Within DFT (PBEsol), Co2 Fe3 Ni1 (Cmmm, #65) (on the lattice of Fe3PtCo2) is found to have a density of states within about 0.2 eV of the Fermi level of 1.061 states/eV per atom, a spin polarisation near the Fermi level of -67.30 % and a largest spin moment on one atom of 2.683 μB.

In1 W3 (Pm3̄n, #223) was studied in DFT (PBEsol), where its Poisson's ratio (Hill average) equals 0.306, its longitudinal speed of sound in a polycrystal equals 4.923 km/s, its transverse speed of sound in a polycrystal equals 2.605 km/s and its elastic Debye temperature equals 341.1 K.

Within DFT (LDA), VCo (Pm-3m) is found to have a net moment of 0.81 μB per atom.

Within PET-OMAD-S (machine-learned potential), TiZrW2N4 (Amm2) is found to have a lowest optical phonon at the zone centre (negative if imaginary) of 162.8 cm⁻¹.

Within SCAN, Al3 In2 P4 Sb1 (P1, #1) (remark: doubtful: it includes the strain energy of another functional's geometry) is found to have an energy of mixing from In5P4Sb and Al5P4Sb in the I-4 structure of 4.139 meV/atom.

Cl2 Fe2 O1 S2 Sr2 (I4/mmm, #139) (-1% uniaxial strain along [001]) was studied in hybrid DFT (HSE06), where its net moment equals 0.89 μB per atom.

Within PBEsol+U, Al1 Cu2 In1 S4 (I4̄2m, #121) (remark: without LO-TO splitting) is found to have a top optical phonon of 452 cm⁻¹.

HfNb2N (P4/nmm) was studied in DFT (PBEsol), where its volume equals 14.7 Å³ per atom.

Al1 As2 Ga3 P2 (P3m1, #156) (at 4 GPa) was studied in hybrid DFT (HSE06) (remark: without LO-TO splitting), where its top optical phonon equals 450 cm⁻¹.

Ag1 As1 C1 O1 (P2₁/m, #11) was studied in HSE06+D3(BJ), where its energy of formation equals 0.07 eV per atom.

Within DFT (LDA), Mg1 Pt1 Sb1 Zn1 (F4̄3m, #216) is found to have an energy of formation of -0.21 eV per atom.

Ni1 Si1 Zr1 (I4/mmm, #139) was studied in hybrid DFT (HSE06) (remark: doubtful: it includes the strain energy of another functional's geometry), where its energy of formation equals -0.88 eV per atom.

Within DFT (r2SCAN), A15 Ta3Au (Pm-3n) is found to have a Poisson's ratio (Hill average) of 0.337, a longitudinal speed of sound in a polycrystal of 4.312 km/s, a transverse speed of sound in a polycrystal of 2.139 km/s and an elastic Debye temperature of 274.2 K.

Within DFT (r2SCAN), Ag1 Cu1 Ge1 S2 Te1 (Cm, #8) (remark: without LO-TO splitting) is found to have a top optical phonon of 379 cm⁻¹.

Within PET-OMAD-S (machine-learned potential), Ba2 F1 N1 (R3̄m, #166) is found to have an elastic constant C44 of 17.42 GPa, a Poisson's ratio (Hill average) of 0.294, a longitudinal speed of sound in a polycrystal of 3.547 km/s, a transverse speed of sound in a polycrystal of 1.916 km/s and an elastic Debye temperature of 225.5 K.

Within PET-OMat-S (machine-learned potential), Cs1 H2 K1 Pd1 (R3m, #160) is found to have a volume of 30.2 Å³ per atom.

Within HISS, Sc4Au3In (R-3m) (at 3 GPa) (remark: without LO-TO splitting) is found to have a top optical phonon of 239 cm⁻¹.

Al6 Fe1 Mn3 (Amm2, #38) was studied in DFT (PBEsol), where its density equals 5.046 g/cm³, its mean distance to the nearest neighbour equals 2.465 Å, its lattice constant a equals 4.198 Å, its lattice constant b equals 4.199 Å, its lattice constant c equals 14.28 Å and its mean distance from Fe to its 8 nearest neighbours equals 2.486 Å.

Cd3 S3 Te1 Zn1 (Pm, #6) was studied in DFT (PBEsol), where its bulk modulus equals 58 GPa.

N2 Zr3 (R3̄c, #167) was studied in DFT (r2SCAN), where its density of states within about 0.2 eV of the Fermi level equals 0.418 states/eV per atom.

Ba4 Cl5 Sb1 (Immm, #71) was studied in hybrid DFT (HSE06), where its volume equals 38.4 Å³ per atom.

Ac1 Hg1 I1 O6 (P312, #149) was studied in r2SCAN+D3(BJ) (remark: without LO-TO splitting), where its top optical phonon equals 714 cm⁻¹.

Al2Sn2Si2O11 (P-1) was studied in SevenNet-0+D3(BJ) (machine-learned potential), where its bulk modulus equals 37 GPa.

Within DFT (LDA), Al1 As4 Ga1 In2 (P4̄m2, #115) is found to have a volume of 24.7 Å³ per atom.